Computed values

According to r²SCAN, Heusler MnNi2Ge has a formation energy from the elements of -0.29 eV atom⁻¹.